First-principles data

Task: estimate the DFT-PBEsol result for tetragonal NbRbK₂O₄ in I4̄.
Answer: cell volume per atom 22.2 Å³ per atom

Q: What does DFT-r2SCAN give for tetragonal Na₂SeI₄ in I4/mmm (remark: without LO-TO splitting)?
A: The top zone-centre optical mode is 150 1/cm.

Task: estimate the LAK result for half-Heusler PtMgSb.
Answer: cell volume per atom 21.3 Å³ per atom

Task: estimate the B3LYP result for MgB2O4 in Cccm.
Answer: calculated Eg 7.80 eV

Task: estimate the DFT-r2SCAN result for hexagonal Al₆Ga₂Mn in P6̄2m.
Answer: cell length a 7.114 angstrom, cell parameter along the c axis 3.159 angstrom, crystal density 4.272 g/cm³ and ⟨dNN⟩ 2.529 angstrom

Task: estimate the DFT-r2SCAN result for SrCaSn2TeS3 in Pm (remark: doubtful).
Answer: mean clamped-ion dielectric constant 7.197 and zero-frequency electronic refractive index (directional average) 2.683

Task: estimate the SOGGA11 result for tetragonal VLiN₂ in I4̄2d.
Answer: conduction-band effective mass 0.62 mₑ

Q: What does DFT-r2SCAN give for trigonal WVHf in P3m1?
A: The bulk resistivity at room temperature is 40.5 μΩ·cm.

Task: estimate the DFT-r2SCAN result for tetragonal Y₂AsN in P4/mmm (at p = 10 GPa).
Answer: dilatation ΔV/V -7.840 %

Q: What does DFT-r2SCAN give for tetragonal KS₈ in I4̄m2?
A: The formation energy from the elements is -0.17 eV/atom.

Q: What does DFT-HSE06 give for monoclinic TcBa₂H₇ in Cm?
A: The calculated smallest direct gap is 2.849 eV, the harmonic mean of the directional hole effective masses is 4.289 mₑ, the VRH shear modulus G is 14.56 GPa, the modulus of elasticity (Hill average) is 38.75 GPa, the Poisson's ratio νH in the Hill approximation is 0.331 and the polycrystalline longitudinal sound velocity is 3.598 km s⁻¹.

Task: estimate the r²SCAN+rVV10 result for trigonal Pt₃SSe₅ in P3m1.
Answer: calculated Eg 0.00 eV